1. TiTe3O8 [Ia-3]: r2SCAN strongest infrared line wavenumber 305 1/cm, IR intensity of the most intense mode 7001 km/mol, total infrared intensity 17573 km/mol, ω_LO,max 804 1/cm
2. trigonal AgScSe2 [P-3m1, No. 164]: r2SCAN strongest infrared line wavenumber 175 1/cm, IR intensity of the most intense mode 1322 km/mol, total infrared intensity 1706 km/mol, ω_LO,max 297 1/cm
3. triclinic La3Mo4O16F [P-1, No. 2]: r2SCAN strongest infrared line wavenumber 867 1/cm, IR intensity of the most intense mode 2677 km/mol, total infrared intensity 19554 km/mol, ω_LO,max 991 1/cm
4. SrGa2S4 [Fddd]: r2SCAN strongest infrared line wavenumber 335 1/cm, IR intensity of the most intense mode 230 km/mol, total infrared intensity 2207 km/mol, ω_LO,max 407 1/cm
5. ZnTeF6 [R-3]: r2SCAN strongest infrared line wavenumber 297 1/cm, IR intensity of the most intense mode 1781 km/mol, total infrared intensity 3589 km/mol, ω_LO,max 533 1/cm
6. monoclinic InAlSnF6 [Cm, No. 8]: r²SCAN+rVV10 and r²SCAN strongest infrared line wavenumber 604 1/cm, IR intensity of the most intense mode 570 km/mol, total infrared intensity 3323 km/mol, ω_LO,max 672 1/cm
7. BaSrSi [Pnma]: r2SCAN strongest infrared line wavenumber 160 1/cm, IR intensity of the most intense mode 573 km/mol, total infrared intensity 1864 km/mol, ω_LO,max 235 1/cm
8. tetragonal Zr2Pd2GaSb [I-42d, No. 122]: r2SCAN strongest infrared line wavenumber 195 1/cm, IR intensity of the most intense mode 353 km/mol, total infrared intensity 1134 km/mol, ω_LO,max 230 1/cm
9. phenacite-type Zn2GeO4: r2SCAN strongest infrared line wavenumber 725 1/cm, IR intensity of the most intense mode 813 km/mol, total infrared intensity 3627 km/mol, ω_LO,max 814 1/cm
10. melilite-type Eu2MnSi2O7: PBEsol+U strongest infrared line wavenumber 881 1/cm, IR intensity of the most intense mode 1456 km/mol, total infrared intensity 6970 km/mol, ω_LO,max 1036 1/cm
11. monoclinic MnIn2Se2S2 [C2, No. 5]: r²SCAN+rVV10 and PBEsol+U strongest infrared line wavenumber 295 1/cm, IR intensity of the most intense mode 422 km/mol, total infrared intensity 1668 km/mol, ω_LO,max 328 1/cm
12. cubic Zn3BeTe4 [P-43m, No. 215]: r²SCAN+rVV10 and r²SCAN strongest infrared line wavenumber 419 1/cm, IR intensity of the most intense mode 883 km/mol, total infrared intensity 1639 km/mol, ω_LO,max 431 1/cm
13. orthorhombic Cu3SbS3 [P212121, No. 19]: r2SCAN strongest infrared line wavenumber 276 1/cm, IR intensity of the most intense mode 294 km/mol, total infrared intensity 1025 km/mol, ω_LO,max 349 1/cm
14. rhombohedral Zn2AlCr3S8 [R-3m, No. 166]: r²SCAN and HSE06 strongest infrared line wavenumber 327 1/cm, IR intensity of the most intense mode 1826 km/mol, total infrared intensity 4736 km/mol, ω_LO,max 420 1/cm
15. CaAl2O4-II: r2SCAN strongest infrared line wavenumber 761 1/cm, IR intensity of the most intense mode 373 km/mol, total infrared intensity 4437 km/mol, ω_LO,max 934 1/cm
16. rhombohedral Sr3Cr(BO3)3 [R-3, No. 148]: r²SCAN+U and HSE06 strongest infrared line wavenumber 1189 1/cm, IR intensity of the most intense mode 4120 km/mol, total infrared intensity 12658 km/mol, ω_LO,max 1346 1/cm